According to transition-state theory on r2SCAN+rVV10, tricarbonyl(trimethylenemethane)ruthenium adsorbed on a full inhibitor layer of phenol (bound by phenol → C6H5O* + ½ H2; 2.5 per nm²) on clean Ru(0001) surface (1.57 nm² of surface per supercell) (remark: not checked against measurements; with estimated vibrations) has an Arrhenius activation energy E_a,des for desorption of the intact molecule, T = 250 °C of 0.51 eV, a log₁₀ of the Arrhenius prefactor for desorption of the intact molecule, in s⁻¹, at 250 °C of 17.6, a log10 of the molecular desorption rate constant in s⁻¹ at 150 °C of 11.4 and a log10 of the molecular desorption rate constant in s⁻¹ at 250 °C of 12.6.

At the transition-state theory on rev-vdW-DF2//r2SCAN+rVV10 level, H2 adsorbed on a full inhibitor layer of ethanol (bound by EtOH + OH* → C2H5O* + H2O; 3.4 per nm²) on amorphous WO₃ slab with a surface OH density of 4.1 per nm², modeling the native oxide on tungsten (1.46 nm² of surface per supercell) (remark: r2SCAN+rVV10 missed its lab check on layers' densities and losses; one patch of a glass that a learned potential made) shows an Arrhenius activation energy E_a,des for desorption of the intact molecule, T = 250 °C of 0.01 eV, a log10 of the molecular desorption rate constant in s⁻¹ at 150 °C of 12.6, a log10 of the molecular desorption rate constant in s⁻¹ at 250 °C of 12.6, a log10 of the molecular desorption rate constant in s⁻¹ at 350 °C of 12.6 and a log10 of the molecular desorption rate constant in s⁻¹ at 450 °C of 12.6.

At the transition-state theory on ωB97M-V//r2SCAN+rVV10 level, (cyclopentadienyl)trimethoxohafnium adsorbed on a full inhibitor layer of butanethiol (bound by BuSH + OH* → C4H9S* + H2O; 3.3 per nm²), less one molecule per cell, on amorphous HfO2 with 6.7 OH per nm² (1.19 nm² cell) (remark: not checked against measurements; one patch of a glass that a learned potential made; with estimated vibrations) shows an Arrhenius activation energy E_a,des for desorption of the intact molecule, T = 250 °C of 1.72 eV, a log10 of the molecular desorption rate constant in s⁻¹ at 150 °C of 1.3, a log10 of the molecular desorption rate constant in s⁻¹ at 250 °C of 5.3 and a log10 of the molecular desorption rate constant in s⁻¹ at 350 °C of 7.9.

According to transition-state theory on r2SCAN+rVV10, dimethylbis(methylcyclopentadienyl)hafnium adsorbed on a full inhibitor layer of bis(dimethylamino)dimethylsilane (bound by SiMe2(NMe2)2 → SiC4H12N* + C2H6N*; 1.3 per nm²) on clean W(110) surface (1.48 nm² of surface per supercell) (remark: not checked against measurements; with estimated vibrations) has an Arrhenius activation energy E_a,des for desorption of the intact molecule, T = 250 °C of 0.58 eV, a log₁₀ of the Arrhenius prefactor for desorption of the intact molecule, in s⁻¹, at 250 °C of 18.4, a log10 of the molecular desorption rate constant in s⁻¹ at 150 °C of 11.4 and a log10 of the molecular desorption rate constant in s⁻¹ at 250 °C of 12.7.

At the transition-state theory on rev-vdW-DF2//r2SCAN+rVV10 level, tetrakis(dimethylamido)hafnium adsorbed on a full inhibitor layer of butanethiol (bound by BuSH + OH* → C4H9S* + H2O; 3.8 per nm²), less one molecule per cell, on disordered RuO₂/Ru(0001) with 3.8 OH nm⁻², a stand-in for ruthenium's native oxide (1.57 nm² of surface per supercell) (remark: not checked against measurements; its electronic state is in doubt; one patch of a glass that a learned potential made; the reference layer relaxed to a lower form; with estimated vibrations) shows an Arrhenius activation energy E_a,des for desorption of the intact molecule, T = 250 °C of 0.98 eV, a log10 of the molecular desorption rate constant in s⁻¹ at 150 °C of 7.5, a log10 of the molecular desorption rate constant in s⁻¹ at 250 °C of 9.7 and a log10 of the molecular desorption rate constant in s⁻¹ at 350 °C of 11.2.

At the transition-state theory on optB88-vdW//r2SCAN+rVV10 level, bis(1-dimethylamino-2-propoxo)nickel adsorbed on a full inhibitor layer of (dimethylamino)trimethylsilane (bound by SiMe3(NMe2) + H* → SiC3H9* + C2H7N; 2.8 per nm²), less one molecule per cell, on amorphous SiO₂ with 4.1 OH/nm² (1.45 nm² of surface per supercell) (remark: not checked against measurements; one patch of a glass that a learned potential made; the slab has a lower form; with estimated vibrations) shows an Arrhenius activation energy E_a,des for desorption of the intact molecule, T = 250 °C of 1.10 eV, a log10 of the molecular desorption rate constant in s⁻¹ at 150 °C of 5.8, a log10 of the molecular desorption rate constant in s⁻¹ at 250 °C of 8.4 and a log10 of the molecular desorption rate constant in s⁻¹ at 350 °C of 10.1.

According to transition-state theory on optB88-vdW//r2SCAN+rVV10, H2O adsorbed on a full inhibitor layer of trimethoxy(propyl)silane (bound by Si(nPr)(OMe)3 + H* → SiC5H13O2* + CH4O; 1.8 per nm²) on TiN(111) surface with a full O monolayer at bulk-continuation N sites, one in three O present as O-H (1.62 nm² of surface per supercell) (remark: r2SCAN+rVV10 missed its lab check on layers' densities and losses) has an Arrhenius activation energy E_a,des for desorption of the intact molecule, T = 250 °C of 0.60 eV, a log10 of the molecular desorption rate constant in s⁻¹ at 150 °C of 8.3, a log10 of the molecular desorption rate constant in s⁻¹ at 250 °C of 9.7, a log10 of the molecular desorption rate constant in s⁻¹ at 350 °C of 10.6 and a log10 of the molecular desorption rate constant in s⁻¹ at 450 °C of 11.2.

According to transition-state theory on r2SCAN+rVV10, bis(ethylcyclopentadienyl)ruthenium adsorbed on a full inhibitor layer of butylsilane (bound by SiH3(nBu) → SiC4H11* + ½ H2; 6.1 per nm²), less one molecule per cell, on bare Cu(111) (1.48 nm² cell) (remark: not checked against measurements; with estimated vibrations) has an Arrhenius activation energy E_a,des for desorption of the intact molecule, T = 250 °C of 0.73 eV, a log₁₀ of the Arrhenius prefactor for desorption of the intact molecule, in s⁻¹, at 250 °C of 18.2, a log10 of the molecular desorption rate constant in s⁻¹ at 150 °C of 9.5, a log10 of the molecular desorption rate constant in s⁻¹ at 250 °C of 11.2 and a log10 of the molecular desorption rate constant in s⁻¹ at 350 °C of 12.3.

At the transition-state theory on optB88-vdW//r2SCAN+rVV10 level, HfCl4 adsorbed on a full inhibitor layer of aniline (bound by aniline → C6H6N* + ½ H2; 3.9 per nm²) on molybdenum (110) surface with an ordered (2×1) oxygen adlayer in three-fold hollows at half-monolayer coverage (1.82 nm² of surface per supercell) (remark: not checked against measurements; with estimated vibrations) shows an Arrhenius activation energy E_a,des for desorption of the intact molecule, T = 250 °C of 0.53 eV, a log10 of the molecular desorption rate constant in s⁻¹ at 150 °C of 11.0, a log10 of the molecular desorption rate constant in s⁻¹ at 250 °C of 12.3 and a log10 of the molecular desorption rate constant in s⁻¹ at 350 °C of 13.1.